DFT results

| compound | space group | theory | result |
|---|---|---|---|
| kagome Sn<sub>2</sub>Fe<sub>3</sub> | - | r2SCAN | work of adhesion to Zn(0001) by r2SCAN 1.53 J/m²; wetting ratio with Zn(0001) by r2SCAN 1.967 |
| Au3In2 | P-3m1 | r2SCAN | work of adhesion to Zn(0001) by r2SCAN 0.81 J/m²; energy of the interface with Zn(0001) by r2SCAN 0.22 J/m²; wetting ratio with Zn(0001) by r2SCAN 1.039 |